Calculated properties

| Formula | Space group | System | Method | Remark | Result |
|---|---|---|---|---|---|
| Fe7NiN2 | I4/mmm | - | HSE06 | - | formation energy -0.10 eV/atom |
| Li6H5F | C2/m | - | PET-OMAD-S (machine-learned potential) | - | volume 7.9 Å³/atom |
| Ge5SSeTe3 | Cm | - | PBEsol | without LO-TO splitting | highest zone-center phonon 232 cm-1 |
| KNa2POS3 | Cm | at 1.5 GPa | DD-PBE0 | - | calculated smallest direct gap 5.425 eV |